DFT results

With r²SCAN, we obtain for an O atom (bonded to 2 Ga and 1 Zn; to 3 Ga and 1 Zn without the defect; 3.08 Å from the defect) at interstitial H (charge -1; as a hydroxyl; nearest metals Ga at 2.2 Å, Ga at 2.7 Å, Ga at 2.7 Å, Ga at 2.8 Å and In at 3.0 Å) in non-crystalline In–Ga–Zn oxide with [In]:[Ga]:[Zn] = 1:4:1 (remark: not checked against measurements; a learned potential made the glass; metals trap two of the electrons, and in HSE06 such forms are almost never as stable as charge +1; includes a lasting rearrangement of the glass; without the cell's charged background, about 0.2 eV higher per unit of positive charge; with the core hole its sign may differ) an initial-state O 1s binding-energy shift (relative to its element's mean in the defect-free film) of 0.31 eV and an initial-state O 1s binding-energy shift (relative to the same atom without the defect) of -0.02 eV. With r2SCAN+rVV10//rev-vdW-DF2, we obtain for the reaction MoCp2* + H* → Mo(Cp)* + CpH* on Si-terminated hexagonal MoSi2(10-11) (remark: the same calculation in rev-vdW-DF2 missed its lab check; the surface itself rearranges; the path may rise further; only an estimate, as no saddle converged) an activation barrier from the separately adsorbed reactants of 1.62 eV. With HSE06-D3(BJ)//r2SCAN+rVV10 with a ωB97M-V cluster correction, we obtain for the etch step (*Si)2(*SiH)Si• + CHF3(g) → (*Si)2(*SiH)SiF + CHF2(g) (the dangling bond taking F from CHF3) on H-Si(100) surface (2×1, 1 H on each dimer atom) (1.18 nm² supercell) (remark: not checked against measurements) an adsorption energy before reaction (negative if bound) of -0.15 eV, a reaction energy (from the separated reactants to the separated products) of -0.32 eV, a reaction energy (from the separated reactants to the adsorbed products, before desorption) of -0.49 eV and a desorption energy of the gaseous product of 0.17 eV. Calculations on the aqueous cleavage of the In-O bond of In(OH)2(H2O)-OZn(OH)(H2O)2 (a cluster model of an oxide of In, Ga, Zn or Sn, such as IGZO or ITO) by acid hydrolysis with H3O⁺ (1 M etchant, +3 explicit H2O, hydrolytic cleavage) with ωB97M-V/SMD//B3LYP-D4 (remark: this method missed its lab check; includes the metal's uptake of water; the metal may hold too few waters; forms with a further bridge, which can be much lower, were left out) yield an electronic energy of the reactant complex relative to the separated reactants of -136.9 kJ/mol and an electronic energy of the transition state relative to the separated reactants (In-O breaks and H transfer) of -100.7 kJ/mol. Calculations on the reaction MoCp(CO)2(NO)* + O* → Mo(CO)2(NO)* + cyclo[CH(O)CHCHCHCH]* on Mo(110) precovered with 11.4 O per nm² (1.75 nm² cell) with RPBE//rev-vdW-DF2 (remark: the layer rearranges into a higher form than its reference, and a lower one may exist; the layer rearranges into a lower form than its reference; the layer has a lower arrangement that the search missed; the path's real top is probably higher; only an estimate, as no saddle converged) yield an activation barrier from the separately adsorbed reactants of 3.83 eV. Calculations on interstitial H in alpha-Al2O3 in R-3c (charge +1) with HSE06 (partly with r2SCAN force constants) + T-matrix (remark: not checked against measurements; the defect's scattering is probably a little low; a charged defect's resonance can depend on the cell's size) yield a lowest resonant phonon-scattering frequency (sharp or broad, from the scattering phase shifts) of 10 THz. Calculations on the etch step *Ga + *NH2 + HF(g) + NH3(g) → *Ga-F + NH3(g) + NH3(g) (HF turning NH2 into NH3, with NH3 as the proton's relay) on GaN(10-10) with each topmost Ga capped by one NH2 and each topmost N by one H (0.99 nm² supercell) with r2SCAN+rVV10 yield a length of the new Ga-F bond in the product of 1.82 Å. With ωB97M-V/SMD//B3LYP-D4, we obtain for Si-H oxidation in Si(SiH3)F2-H by H2O2 with HF in water (Si cluster model) (multi-step oxidation pathway, 3 extra explicit waters, 1 mol L⁻¹ pre-associated etchant) (remark: this method missed its lab check) a gas-phase electronic part of the Gibbs energy barrier at 25 °C of 38.7 kJ/mol, a continuum solvation part of the Gibbs energy barrier at 25 °C of 1.1 kJ/mol, a zero-point part of the Gibbs energy barrier at 25 °C of -4.2 kJ/mol, a thermal enthalpy part of the Gibbs energy barrier at 25 °C of 1.2 kJ/mol and an entropic (-TΔS) part of the Gibbs energy barrier at 25 °C of 48.0 kJ/mol.